DFT-PBEsol predicts that WN [P63/mmc] has a mass density of 16.55 g/cc, an average nearest-neighbor distance of 2.173 angstrom, an a-axis length of 2.823 angstrom, a length of lattice vector c of 5.749 angstrom and a ⟨d⟩ from the W site to its 6 NNs of 2.173 angstrom. Experiment gives WN (hexagonal, P-6m2) a density of 15940 kg/m³, or 15.94 g/cm³.
DFT-PBEsol gives trigonal Ga3 N1 P1 Sb1 [#156] a mass density of 5.317 g/cc, an average nearest-neighbor distance of 2.212 angstrom, an a-axis length of 3.755 angstrom, a length of lattice vector c of 9.613 angstrom and a ⟨d⟩ from the N site to its 4 NNs of 2.146 angstrom.
DFT-PBEsol gives trigonal Cd1 Se2 Zn1 [#156] a mass density of 5.508 g/cc, an average nearest-neighbor distance of 2.511 angstrom, an a-axis length of 4.131 angstrom, a length of lattice vector c of 13.70 angstrom and a ⟨d⟩ from the Se site to its 4 NNs of 2.546 angstrom.
PBE+D3(BJ) predicts that tetragonal Cr4 Se1 Te3 [#99] (remark: not the ground state) has a mass density of 6.871 g/cc, an average nearest-neighbor distance of 2.512 angstrom, an a-axis length of 3.569 angstrom, a length of lattice vector c of 12.71 angstrom and a ⟨d⟩ from the Cr site to its 8 NNs of 2.536 angstrom.
DFT-r2SCAN gives monoclinic Ba1 Br2 F2 Mg1 [#8] a mass density of 4.243 g/cc, an average nearest-neighbor distance of 2.318 angstrom, an a-axis length of 19.51 angstrom, a lattice constant b of 4.052 angstrom, a length of lattice vector c of 7.262 angstrom and a ∠(a, c) of the conventional cell of 101.5 deg.
DFT-r2SCAN predicts that cubic Ga6 La1 [#221] has a mass density of 4.693 g/cc, an average nearest-neighbor distance of 2.551 angstrom, an a-axis length of 5.820 angstrom and a ⟨d⟩ from the Ga site to its 5 NNs of 2.464 angstrom.
DFT-r2SCAN gives rhombohedral Li2 O6 W1 Zr1 [#146] a mass density of 5.953 g/cc, an average nearest-neighbor distance of 1.950 angstrom, an a-axis length of 5.169 angstrom, a length of lattice vector c of 13.92 angstrom and a ⟨d⟩ from the W site to its 6 NNs of 1.931 angstrom.
DFT-PBEsol predicts that Pb2HfZrO6 [Pmm2] has a mass density of 9.074 g/cc, an average nearest-neighbor distance of 2.130 angstrom, an a-axis length of 4.109 angstrom, a lattice constant b of 8.221 angstrom, a length of lattice vector c of 4.226 angstrom and a ⟨d⟩ from the Zr site to its 5 NNs of 2.061 angstrom.